Computed values

According to HSE06 hybrid DFT, Mn on Ga's site next to interstitial N in wurtzite GaN in P63mc (charge 0, spin 5/2, about C1 symmetry, nucleus: Ga with 4 N at 1.91 to 1.96 Å, 3.38 Å from the atom with the most spin) (remark: a state with opposed spins is lower; not HSE06's ground state) has a C_Q(⁶⁹Ga) of 33.4 MHz, a quadrupole asymmetry parameter of 0.34, a net spin within the atom's Voronoi cell of 0.036 electrons, a s-projected spin magnetization within the atom's PAW sphere of 0.010 electrons, a site-projected net spin of p character (PAW sphere) of 0.031 electrons and a d-orbital spin population in the atom's PAW sphere of 0.008 electrons.